{"compound": "Si(001)-2×1 with all other surface sites capped by H", "system": "band of the antisymmetric Ge-H stretch of GeH3 bonded to Ge (mixed with the antisymmetric Ge-H stretch of GeH3 bonded to Si; 2 modes per cell) at the reacting site after the step Ge2H6(g) → GeH3* + GeH3* (at neighbouring atoms of two dimers in one row (bare Si and bare Ge)), 2.4 nm² supercell", "method": "r²SCAN+rVV10", "remark": "not checked against measurements; this method's intensities are noisy on Si and Ge, and weak ones by twofold or more; the product may have lower forms", "IR intensity per cell from the dynamic dipole normal to the surface [km/mol]": 24}
{"compound": "amorphous SiO2 with 4.1 OH per nm²", "system": "band of the bend of OH bonded to Si (the highest in wavenumber of 4 such; one mode per cell) at the reacting site before the step O-H* + SiMe3(NMe2) → O-SiMe2(NMe2)* + CH4, 1.5 nm² cell", "method": "DFT (PBEsol)", "remark": "not checked against measurements; one small patch, and a learned potential made the glass; rough, from few k-points", "IIR per cell (in-plane, x + y) [km/mol]": 200}